DFT results

We ran hybrid DFT (HSE06) on N substituting for O (site 2 of 6) in LaTiNbO6 (space group C2) (1 in 24) and found that its substitution energy is 5.77 eV.
When Rh incorporated on the Ga sublattice in Ga<sub>2</sub>S<sub>2</sub>Te (space group I4<sub>1</sub>md) (sublattice concentration 1/16) is calculated with DFT (r2SCAN), the substitution energy is 2.24 eV.
We ran SevenNet-l3i5 (machine-learned potential) on Li substituting for Pd in Pd2B (space group Pnnm) (1 in 16) and found that its substitution energy is 0.12 eV.
We ran hybrid DFT (HSE06) on Sn substituting for P (next to 4 Ga) in Ga4Al2N3P3 (space group P2) (1 in 6) (remark: doubtful: it includes the strain energy of another functional's geometry) and found that its substitution energy is 3.31 eV.
When Zr substituting for Sc in Sc2RuNi (space group Fm-3m) (1 in 16) is calculated with hybrid DFT (HSE06) (remark: doubtful: it includes the strain energy of another functional's geometry), the substitution energy is 0.09 eV.
We ran DFT (PBEsol) on La substituting for Ba in BaGa3Al4 (space group P4/mmm) (1 in 4) and found that its substitution energy is -0.16 eV.
We ran r2SCAN+D3(BJ)-ATM on Pd substituting for Mg in MgO2 (space group Pa-3) (1 in 16) and found that its substitution energy is 5.97 eV.
We ran DFT (r2SCAN) on P incorporated on the O sublattice in wurtzite beryllium oxide (space group P6<sub>3</sub>mc) (sublattice concentration 1/36) and found that its substitution energy is 11.62 eV.